formula & space group & system & method & result \\
\hline
B2NP & #156 & +3% (10-10) biaxial strain, out-of-plane dimension fixed & GFN1-xTB (tight binding) & lowest optical phonon at the zone centre (negative if imaginary) 273.6 cm⁻¹ \\
ZrTi2S5Se & #8 & in the ZrSn2S5Se lattice & r²SCAN+rVV10 & lowest optical phonon at the zone centre (negative if imaginary) -72.76 cm⁻¹ \\
Nb4CN3 & #164 & - & PET-OMat-S (machine-learned potential) & lowest optical phonon at the zone centre (negative if imaginary) 117.0 cm⁻¹ \\
ordered Cd0.4Hg0.4Zn0.2S & #119 & (001) biaxial strain, ε = -0.5% & PBEsol & lowest optical phonon at the zone centre (negative if imaginary) 26.62 cm⁻¹ \\
LiScPb2O6 & #146 & ε_[11-20] = +1.6%, uniaxial & r2SCAN & lowest optical phonon at the zone centre (negative if imaginary) 121.2 cm⁻¹; mean electronic relative permittivity 5.608; long-wavelength refractive index (mean over directions) 2.368 \\
1T-HfS2 & P-3m1 & at 1 GPa & rev-vdW-DF2 & lowest optical phonon at the zone centre (negative if imaginary) 151.9 cm⁻¹; mean lattice thermal conductivity at 300 K 13.24 W/(m K); lattice thermal conductivity across the c axis at 300 K 17.62 W/(m K); lattice thermal conductivity along the c axis at 300 K 4.480 W/(m K); mean lattice thermal conductivity at 300 K with a single isotope of each element 13.35 W/(m K) \\
ordered LiCl0.5I0.5 & #122 & +3% (001) biaxial strain, out-of-plane dimension fixed & r2SCAN & lowest optical phonon at the zone centre (negative if imaginary) 60.71 cm⁻¹; mean electronic relative permittivity 2.729; long-wavelength refractive index (mean over directions) 1.652; birefringence (extraordinary less ordinary index) 0.004 \\
ordered GaMo0.5W0.5O4F & #115 & - & PBEsol & lowest optical phonon at the zone centre (negative if imaginary) -68.09 cm⁻¹ \\